Calculated properties

According to DFT-r2SCAN, Ni9GaAs2 (space group P4/mmm, No. 123) has a lightness (L*) of 86, an a* (CIELAB colour) of 0.00, a CIELAB b* (+ yellow, − blue) of 10 and a C* (CIELAB color) of 10.
At the DFT-r2SCAN level, HfZr9Al2 (space group P4/mmm, No. 123) shows a lightness (L*) of 81, an a* (CIELAB colour) of 0.00, a CIELAB b* (+ yellow, − blue) of 3 and a C* (CIELAB color) of 3.
According to DFT-r2SCAN, LaW2Ge2C (space group P4/mmm, No. 123) has a lightness (L*) of 77, an a* (CIELAB colour) of -5, a CIELAB b* (+ yellow, − blue) of 10 and a C* (CIELAB color) of 11.
According to DFT-r2SCAN, CeRuSn (space group C2/m, No. 12) has a lightness (L*) of 75, an a* (CIELAB colour) of -1, a CIELAB b* (+ yellow, − blue) of 4 and a C* (CIELAB color) of 4.
At the DFT-r2SCAN level, Ca2Ag4In3 (space group Cmce, No. 64) shows a lightness (L*) of 88, an a* (CIELAB colour) of -1, a CIELAB b* (+ yellow, − blue) of 6 and a C* (CIELAB color) of 6.
According to DFT-r2SCAN, Sc4Ru2Cu (space group R-3m, No. 166) has a lightness (L*) of 79, an a* (CIELAB colour) of 2, a CIELAB b* (+ yellow, − blue) of 6 and a C* (CIELAB color) of 6.
According to DFT-r2SCAN, Zr3Pd3Zn2Al (space group Amm2) has a lightness (L*) of 81, an a* (CIELAB colour) of -1, a CIELAB b* (+ yellow, − blue) of 5 and a C* (CIELAB color) of 5.
According to DFT-r2SCAN, Ni3Zn5 (space group Cmmm) has a lightness (L*) of 73, an a* (CIELAB colour) of 8, a CIELAB b* (+ yellow, − blue) of 2 and a C* (CIELAB color) of 8.
According to DFT-r2SCAN, Sr2Pt3Cu (space group R-3m, No. 166) has a lightness (L*) of 80, an a* (CIELAB colour) of -2, a CIELAB b* (+ yellow, − blue) of 5 and a C* (CIELAB color) of 6.
According to r2SCAN+rVV10, Ba4GaAs4 (space group P42/nmc) has a lightness (L*) of 60, an a* (CIELAB colour) of -2, a CIELAB b* (+ yellow, − blue) of 1 and a C* (CIELAB color) of 3.
According to DFT-r2SCAN, HgCd4O5 (space group C2/m, No. 12) has a lightness (L*) of 55, an a* (CIELAB colour) of 0.00, a CIELAB b* (+ yellow, − blue) of 0.00 and a C* (CIELAB color) of 0.00.
At the DFT-r2SCAN level, L21 Ni2MnIn shows a lightness (L*) of 76, an a* (CIELAB colour) of -3, a CIELAB b* (+ yellow, − blue) of 15 and a C* (CIELAB color) of 16.
At the DFT-r2SCAN level, Ta3NbRu2 (space group Cmmm, No. 65) shows a lightness (L*) of 83, an a* (CIELAB colour) of -2, a CIELAB b* (+ yellow, − blue) of 2 and a C* (CIELAB color) of 2.
According to DFT-r2SCAN, Ta4Ru5Sn (space group P4/mmm, No. 123) has a lightness (L*) of 77, an a* (CIELAB colour) of -2, a CIELAB b* (+ yellow, − blue) of -3 and a C* (CIELAB color) of 3.
At the DFT-r2SCAN level, Ca2Ag7 (space group Cmcm) shows a lightness (L*) of 92, an a* (CIELAB colour) of -2, a CIELAB b* (+ yellow, − blue) of 9 and a C* (CIELAB color) of 9.
According to DFT-r2SCAN, Rh2PdSn4 (space group C2/m, No. 12) has a lightness (L*) of 78, an a* (CIELAB colour) of 3, a CIELAB b* (+ yellow, − blue) of 4 and a C* (CIELAB color) of 4.